Calculated properties

| formula | symmetry | method | result |
|---|---|---|---|
| LaIn3 | P63/mmc, no. 194 | r2SCAN | ε″ (interband, 3 eV) 7.8; ε″ (interband, 5 eV) 6.9 |
| Ag5Au2Ga2 | C2/m, no. 12 | r2SCAN | ε″ (interband, 3 eV) 6.3; ε″ (interband, 5 eV) 4.0 |
| Sr2Rh5Zn5 | Pmmm | r2SCAN | ε″ (interband, 0.5 eV) 56; ε″ (interband, 0.75 eV) 51; ε″ (interband, 1 eV) 44; ε″ (interband, 1.25 eV) 34; ε″ (interband, 1.5 eV) 27; ε″ (interband, 2 eV) 17 |
| Ba2Zn3Ge | Fmmm, no. 69 | r2SCAN | ε″ (interband, 3 eV) 8.2; ε″ (interband, 5 eV) 5.5 |
| Y2InSe | Cmcm, no. 63 | r2SCAN+rVV10 | ε″ (interband, 0.5 eV) 37; ε″ (interband, 0.75 eV) 34; ε″ (interband, 1 eV) 26; ε″ (interband, 1.25 eV) 19; ε″ (interband, 1.5 eV) 11; ε″ (interband, 2 eV) 9.6 |
| Ba2CuAg3Sb4 | P-4m2 | r2SCAN+rVV10 | ε″ (interband, 0.5 eV) 27; ε″ (interband, 0.75 eV) 18; ε″ (interband, 1 eV) 7.9; ε″ (interband, 1.25 eV) 4.5; ε″ (interband, 1.5 eV) 3.3; ε″ (interband, 2 eV) 10 |
| CaScAs | I4/mmm | r2SCAN | ε″ (interband, 3 eV) 10; ε″ (interband, 5 eV) 8.8 |
| PdPt6Al | P4/mmm, no. 123 | r2SCAN | ε″ (interband, 3 eV) 12; ε″ (interband, 5 eV) 4.9 |
| Sc4CuZn2Ga | R-3m, no. 166 | r2SCAN | ε″ (interband, 3 eV) 14; ε″ (interband, 5 eV) 8.7 |
| Th2ScAl3 | P63/mmc, no. 194 | r2SCAN | ε″ (interband, 0.5 eV) 105; ε″ (interband, 0.75 eV) 68; ε″ (interband, 1 eV) 62; ε″ (interband, 1.25 eV) 48; ε″ (interband, 1.5 eV) 39; ε″ (interband, 2 eV) 30 |
| La2RuZn | Amm2, no. 38 | r2SCAN | ε″ (interband, 3 eV) 14; ε″ (interband, 5 eV) 5.2 |
| TiMo3B4 | Amm2 | r2SCAN | ε″ (interband, 0.5 eV) 67; ε″ (interband, 0.75 eV) 53; ε″ (interband, 1 eV) 37; ε″ (interband, 1.25 eV) 31; ε″ (interband, 1.5 eV) 26; ε″ (interband, 2 eV) 22 |
| LaPt2Sn | P63/mmc, no. 194 | r2SCAN | ε″ (interband, 3 eV) 10; ε″ (interband, 5 eV) 8.6 |
| NbNi4Cu | F-43m, no. 216 | r2SCAN | ε″ (interband, 3 eV) 19; ε″ (interband, 5 eV) 8.5 |
| SrCo2Si | R-3m | r2SCAN | ε″ (interband, 0.5 eV) 9.2; ε″ (interband, 0.75 eV) 7.9; ε″ (interband, 1 eV) 11; ε″ (interband, 1.25 eV) 10; ε″ (interband, 1.5 eV) 13; ε″ (interband, 2 eV) 13 |
| Hf3NiSi3 | C2/m, no. 12 | r2SCAN | ε″ (interband, 0.5 eV) 69; ε″ (interband, 0.75 eV) 41; ε″ (interband, 1 eV) 29; ε″ (interband, 1.25 eV) 25; ε″ (interband, 1.5 eV) 25; ε″ (interband, 2 eV) 19 |